With PW6B95-D3(BJ)//ωB97X-D3(BJ), we obtain for the gas-phase silylation reaction AlH(CH$_3$)$_2$ + SiH$_2$Cl$_2$ → Al(SiHCl$_2$)(CH$_3$)$_2$ + H$_2$ (remark: not checked against measurements) an activation enthalpy ΔH‡ at 298 K for the singlet pathway from isolated reactants of 89.5 kJ mol⁻¹.

Calculations on the gas-phase ligand exchange VOCl3 + Zn(C2H5)2 → VO(C2H5)Cl2 + Zn(C2H5)Cl with ωB97M-V//ωB97X-D3(BJ) (remark: not checked against measurements) yield an activation enthalpy ΔH‡ at 298 K for the singlet pathway from isolated reactants of 14.1 kJ mol⁻¹.

Calculations on the gas-phase abstraction InF3 + H → InF2 + HF with CCSD(T)//ωB97X-D3(BJ) (remark: the same calculation in ωB97M-V missed its lab check on activation energies; its basis overbinds saddles with such heavy atoms, so the barrier is probably too low) yield an enthalpy of activation at 298 K (doublet pathway, from separated reactants) of 3.9 kJ mol⁻¹.

With PBE0-D3(BJ), we obtain for the gas-phase reaction SnH3I → SnH2 + HI (remark: not checked against measurements; the saddle lies below the separated products) a ΔH‡ (298 K), one step of 165.6 kJ mol⁻¹ and a single-step entropy of activation, ΔS‡, at 298 K and 1 bar of 13 J/(mol K).

Calculations on the gas-phase insertion MoH2Cp2 + SiH2 → MoH(SiH3)Cp2 with r2SCAN-D4//ωB97X-D3(BJ) (remark: the same calculation in ωB97M-V missed its lab check on activation energies) yield an activation enthalpy ΔH‡ at 298 K for the singlet pathway from isolated reactants of -106.5 kJ mol⁻¹.

Calculations on the gas-phase reaction InCl3 + HF → InFCl2 + HCl with CCSD(T)//ωB97M-V (remark: not checked against measurements; the saddle lies below the separated products; the barrier from the reactants' complex may be much higher) yield an enthalpy of activation at 298 K (one step, relative to separated reactants) of 12.2 kJ mol⁻¹.

Calculations on the gas-phase ligand exchange Zn(C2H5)2 + Si2H6 → ZnH(C2H5) + CH3CH2SiH2SiH3 with PBE0-D3(BJ)//ωB97X-D3(BJ) (remark: not checked against measurements) yield an activation enthalpy ΔH‡ at 298 K for the singlet pathway from isolated reactants of 110.0 kJ mol⁻¹.

Calculations on the gas-phase reaction MoOCl4 + SiH3OH → MoO(OSiH3)Cl3 + HCl (second reactant: a molecular model of a lone silanol, in its smallest model; surface modeled: silica) with r2SCAN-D4//ωB97X-D3(BJ) (remark: not checked against measurements) yield an activation enthalpy ΔH‡ at 298 K for the singlet pathway from isolated reactants of 4.1 kJ mol⁻¹.

With PBE0-D3(BJ), we obtain for the gas-phase reaction Ta(CH3O)5 → Ta(CH3O)3(HCHO) + CH3OH (remark: the same calculation in ωB97M-V missed its lab check on main-group barriers; the saddle lies below the separated products) an enthalpy of activation at 298 K for a single step of 180.0 kJ mol⁻¹ and a single-step activation entropy at 298 K and 1 bar of -24 J/(mol K).

With ωB97M(2)//PBE0-D3(BJ), we obtain for the gas-phase reaction AlCl3 + HF → AlFCl2 + HCl (remark: not checked against measurements; the saddle lies below the separated products; the reactants first form a complex; the barrier from the reactants' complex may be much higher) an enthalpy of activation at 298 K (one step, relative to separated reactants) of -36.4 kJ mol⁻¹.

Calculations on the gas-phase reaction W(OMe)6 + H2O → W(OH)(OMe)5 + MeOH with ωB97M-V//PBE0-D3(BJ) (remark: not checked against measurements; the barrier from the reactants' complex may be much higher) yield an enthalpy of activation at 298 K (one step, relative to separated reactants) of 55.2 kJ mol⁻¹, a ΔG^‡ at 298 K, 1 bar for one step, referenced to isolated reactants of 112 kJ mol⁻¹, a ΔG^‡ at 500 K, 1 bar for one step, referenced to isolated reactants of 147 kJ mol⁻¹ and a ΔG^‡ at 700 K, 1 bar for one step, referenced to isolated reactants of 182 kJ mol⁻¹.

Calculations on the abstraction reaction MoO$_2$Br$_2$ + SiCl$_3$ → MoO$_2$Br + SiBrCl$_3$ in the gas phase with PBE0-D3(BJ)//ωB97X-D3(BJ) (remark: the same calculation in ωB97M-V missed its lab check on activation energies) yield an enthalpy of activation at 298 K (doublet pathway, from separated reactants) of -15.3 kJ mol⁻¹.

Calculations on the gas-phase reaction Cd(NEt2)2 → Cd(NHEt)(NEt2) + C2H4 with CCSD(T)//PBE0-D3(BJ) (remark: not checked against measurements; a lower saddle may have been missed) yield a ΔH‡ (298 K), one step of 248.6 kJ mol⁻¹.

With CCSD(T)//PBE0-D3(BJ), we obtain for the gas-phase reaction GaMe2Cl + NH3 → GaMeCl(NH2) + CH4 (remark: not checked against measurements; the barrier from the reactants' complex may be much higher) an enthalpy of activation at 298 K (one step, relative to separated reactants) of 84.0 kJ mol⁻¹.

Calculations on the gas-phase abstraction WH2Cp2 + H → WHCp2 + H2 with ωB97M-V//ωB97X-D3(BJ) (remark: this method missed its lab check on activation energies; strong spin-orbit coupling is left out) yield an enthalpy of activation at 298 K (doublet pathway, from separated reactants) of -52.1 kJ mol⁻¹.

With r2SCAN-D4//ωB97X-D3(BJ), we obtain for the protolytic elimination of HCl from GeCl$_4$ + HCOOH to form GeCl$_3$OCHO in the gas phase (remark: the same calculation in ωB97M-V missed its lab check on activation energies) an activation enthalpy ΔH‡ at 298 K for the singlet pathway from isolated reactants of 56.4 kJ mol⁻¹.

With ωB97M-V, we obtain for the gas-phase reaction W(OtBu)5 → W(OH)(OtBu)4 + Me2C=CH2 (remark: not checked against measurements; the functionals disagree widely) a ΔH‡ (298 K), one step of 164.9 kJ mol⁻¹, a single-step barrier height in Gibbs free energy at 298 K and 1 bar of 164 kJ mol⁻¹, a single-step barrier height in Gibbs free energy at 500 K and 1 bar of 164 kJ mol⁻¹, a single-step barrier height in Gibbs free energy at 700 K and 1 bar of 164 kJ mol⁻¹ and a single-step entropy of activation, ΔS‡, at 298 K and 1 bar of 2 J/(mol K).

Calculations on the gas-phase reaction Co(acac)(C2H4)2 + H2 → CoH(C2H4)2 + Hacac (acac: acetylacetonato) with PBE0-D3(BJ) (remark: not checked against measurements; the saddle lies below the separated products; a ground state's spin is unsure; oxidative addition wasn't searched) yield an enthalpy of activation at 298 K (one step, relative to separated reactants) of 103.4 kJ mol⁻¹ and a ΔS^‡ of the elementary step at 298 K and 1 bar, vs. separated reactants of -103 J/(mol K).

Calculations on the gas-phase reaction WOCl4 + HF → WOFCl3 + HCl with CCSD(T)//PBE0-D3(BJ) (remark: not checked against measurements; the barrier from the reactants' complex may be much higher) yield an enthalpy of activation at 298 K (one step, relative to separated reactants) of 26.3 kJ mol⁻¹.

Calculations on the gas-phase protolysis Rh(C2H4)2Cp + CH3OH → Rh(C2H4)2(CH3O) + CpH with ωB97M-V//ωB97X-D3(BJ) (remark: this method missed its lab check on activation energies; the saddle lies below the separated products) yield an activation enthalpy ΔH‡ at 298 K for the singlet pathway from isolated reactants of 126.2 kJ mol⁻¹.

With ωB97M-V//ωB97X-D3(BJ), we obtain for the gas-phase reaction Si(OCH3)3(CH2CH2CH3) + C6H5OH → Si(OCH3)2(OC6H5)(CH2CH2CH3) + CH3OH (second reactant: a molecular model of a phenolic hydroxyl; surface modeled: an oxidised carbon mask, or a resist) (remark: not checked against measurements) an activation enthalpy ΔH‡ at 298 K for the singlet pathway from isolated reactants of 83.2 kJ mol⁻¹.

Calculations on the gas-phase reaction Ge(NMe2)4 + HF → GeF(NMe2)3 + HNMe2 with ωB97M(2)//PBE0-D3(BJ) (remark: not checked against measurements; the reactants first form a complex; the barrier from the reactants' complex may be much higher) yield an enthalpy of activation at 298 K (one step, relative to separated reactants) of -1.4 kJ mol⁻¹.

With PBE0-D3(BJ), we obtain for the gas-phase reaction TaCl4(NHiPr) → TaCl4(NH2) + propene (remark: not checked against measurements) a ΔH‡ (298 K), one step of 236.7 kJ mol⁻¹ and a single-step entropy of activation, ΔS‡, at 298 K and 1 bar of 11 J/(mol K).

Calculations on the gas-phase reaction ZrI4 + HF → ZrFI3 + HI with PBE0-D3(BJ) (remark: not checked against measurements; the barrier from the reactants' complex may be much higher) yield an enthalpy of activation at 298 K (one step, relative to separated reactants) of 5.4 kJ mol⁻¹ and a ΔS^‡ of the elementary step at 298 K and 1 bar, vs. separated reactants of -125 J/(mol K).